Simulation summary

amorphous indium gallium zinc oxide with an atomic ratio of In:Ga:Zn = 4:1:1, O atom (bonded to 3 In and 1 Zn; 2.64 Å from the defect) at interstitial H (charge -1; as H on metal; nearest metals Zn at 1.7 Å, In at 2.3 Å, In at 2.4 Å, In at 2.5 Å and In at 3.0 Å) by LAK on r2SCAN geometries (remark: such values missed their lab check; a learned potential made the glass; usually not the lowest form at this charge; includes a lasting rearrangement of the glass) -> ¹⁷O quadrupole coupling C_Q (eQV_zz/h) 3.24 MHz